When cerium-doped GeO₂ in the rutile (P42/mnm) structure (Ce on 4.17% of Ge sites, 1.5×10²¹ Ce atoms per cm³) (periodic array of neutral dopants, at the undoped r2SCAN lattice, site symmetry mmm, no spin-orbit coupling) is calculated with HSE06 on r2SCAN geometries (remark: not checked against measurements), the theoretical bandgap of the undoped material is 3.720 eV.